the reaction RuH2(PF3)3* → RuH2(PF3)2* + PF3* on Ru(0001) was studied in RPBE//rev-vdW-DF2 (remark: an earlier saddle may be higher), where its barrier height from the adsorbed reactant to the transition state equals 0.18 eV.
Within r2SCAN, a substitutional Hg impurity at the Hf site in monoclinic hafnium oxide (total magnetization (μB): 1 for q = +1, 0 for q = 0) (remark: such values missed their lab check) is found to have a PL band width W(0 K) for electron capture by the +1 state of 0.44 eV.
Within ωB97M-V//ωB97X-D3(BJ), the gas-phase dissociation In(OAc)2⁻ → In(OAc) + OAc⁻ (remark: not checked against measurements) is found to have a dissociation energy (T = 0 K) of 1.57 eV.
the gas-phase dissociative ionization e⁻ + Sn(CH2tBu)Cl3 → SnCl3⁺ + CH2tBu + 2 e⁻ was studied in PBE0-D3(BJ)//ωB97X-D3(BJ) (remark: not checked against measurements), where its reaction threshold energy from thermochemistry at 0 K equals 11.47 eV.
Within ωB97M-V//ωB97X-D3(BJ), the reaction TeOBr(g) → TeO(g) + Br(g) (remark: not checked against measurements) is found to have a bond dissociation energy (BDE) at 0 K of 1.96 eV.
Within PBE0-D3(BJ)/SMD//B3LYP-D4, the reaction of the F⁻ anion with Hf(OH)₃–OHf(OH)₃ (model compound for HfO₂) that cleaves the Hf–O linkage in water (1 further explicit water, etchant at 1 mol/L, a path on which the metal first binds the new group) (remark: this method missed its lab check; includes the metal's uptake of water; the metal may hold too few waters; with so few waters the separated reactants lie too high, so the etchant seems too reactive; forms with a further bridge, which can be much lower, were left out) is found to have a Gibbs free energy of association of the separated reactants into the reactant complex at 25 °C of -31.6 kJ/mol, a relative Gibbs energy of TS1 (Hf-F formation, 25 °C, separated reactants taken as zero) of -26.9 kJ/mol, a free energy of intermediate 1 (bond not yet cleaved, new ligand other than water bound to the metal) at 25 °C with respect to the separated reactants of -90.0 kJ/mol, a free energy of the hydrogen-transfer transition state TS2 with respect to the isolated reactants at 25 °C of -38.2 kJ/mol, a relative Gibbs energy ΔG of INT2 (bond uncleaved, incoming non-water group bound to the metal, 25 °C, separated reactants as zero) of -88.2 kJ/mol and a Gibbs free energy change from the isolated reactants to transition state 3 (hafnium–oxygen bond scission) at 25 °C of -29.5 kJ/mol.
an isolated neutral H–Ne atom pair (lowest state found, φ defined by V(r) = (Z_1Z_2e²/4πε_0r)φ(r)) was studied in scalar-relativistic r2SCAN (remark: not checked against measurements), where its screening function φ(0.25 Å) equals 0.292, its screening function φ(0.3 Å) equals 0.228, its screening function φ(0.35 Å) equals 0.178, its screening function φ(0.4 Å) equals 0.139, its screening function φ(0.45 Å) equals 0.110 and its screening function φ(0.5 Å) equals 0.0873.
Within HSE06, an O vacancy with added 2 H near the interface of amorphous Al2O3 on amorphous SiO2 (1.2 Å into the amorphous Al2O3 from interface 1) (remark: one site in one model; a nearby site is lower; a lower state of another sort isn't counted; includes a wider rearrangement of the stack; a lower structure may be missing; not checked against measurements) is found to have a H binding energy, positive when bound, referenced to 2 separate H_i 2.1 Å into a-Al₂O₃, EF at mid-gap of a-Al₂O₃ of 1.03 eV.